Q: What does HSE06 give for orthorhombic CsDyCdTe₃ (Cmcm, #63) (remark: 4f levels left out)?
A: The computed min. direct gap is 2.26 eV.

Task: estimate the HSE06 result for Er2MoO6 (P2/c) (remark: 4f levels left out).
Answer: computed min. direct gap 3.85 eV

Q: What does r2SCAN give for hexagonal ScHfN₂ (P6₃/mmc, #194) (remark: the magnetic order is undecided)?
A: The highest magnetic moment on any atom is 0.06 μB, the μ_0M_s is 0.05 T and the absolute spin polarisation at the Fermi level is 21 %.

Q: What does r2SCAN with the coupling to phonons give for orthorhombic Ti₂V₂C₃ (Cmmm, #65)?
A: The electronic specific heat coefficient γ calculated with r2SCAN is 7.83 mJ/(mol K²).

Task: estimate the r2SCAN with independent particles and HSE06's gap, at 589 nm result for Bi12GeO20 (I23).
Answer: birefringence at 589 nm (if below the direct band gap) 0.000 and sub-direct-gap refractive index n(589 nm) 2.39

Task: estimate the r2SCAN result for orthorhombic Pr₂ZnGe₄ (Pnma, #62).
Answer: ⟨ε_2^inter⟩ (λ = 800–2500 nm) 41.0, ⟨σ_abs⟩/V over the 700–1350 nm band for a small sphere in H₂O 4.1 μm² per μm³ and ⟨σ_abs⟩/V over the 400–700 nm band for a small sphere in H₂O 13.0 μm² per μm³

Q: What does Boltzmann equation in r2SCAN+D4, with Ge's mass set to 32.1 give for orthorhombic GeS (Cmc2₁, #36) (temperature: 300, mass of: Ge, mass: 32.1)?
A: The Tr(κ_ph)/3 at T = 300 K from the phonon Boltzmann equation at the r2SCAN level, with one atomic species assigned a different mass is 9.20 W/m-K, the r2SCAN Boltzmann-transport lattice thermal conductivity κ_l along the best-conducting direction at 300 K after mass substitution on one element is 17.17 W/m-K, the minimum over directions of the lattice thermal conductivity κ_l at 300 K from r2SCAN Boltzmann transport with mass substitution on one element is 3.00 W/m-K, the ratio of maximum to minimum directional lattice thermal conductivity at 300 K from the Boltzmann transport equation with r2SCAN and an altered atomic mass for one element is 5.73, the mean phonon thermal conductivity of the isotopically pure crystal at 300 K from the Boltzmann transport equation in r2SCAN, with the mass of one element altered is 9.44 W/m-K and the r²SCAN BTE mode-averaged phonon linewidth normalized by frequency at 300 K with mass substitution on one element is 1.08 %.

Q: What does HSEsol give for tetragonal Ga₂GeSe (I4̄2d, #122)?
A: The magnetic moment per atom is 0.0 Bohr magnetons per atom.